{"formula": "AsCdSb₈", "sg": "R3m", "xc": "r2SCAN+rVV10", "average 700–1350 nm optical absorption per particle volume for a small spherical nanoparticle in water [μm² per μm³]": 2.1, "average 400–700 nm optical absorption per particle volume for a small spherical nanoparticle in water [μm² per μm³]": 8.2}
{"formula": "tetragonal diplatinum silicide", "xc": "r²SCAN", "average 700–1350 nm optical absorption per particle volume for a small spherical nanoparticle in water [μm² per μm³]": 4.4, "average 400–700 nm optical absorption per particle volume for a small spherical nanoparticle in water [μm² per μm³]": 19.8}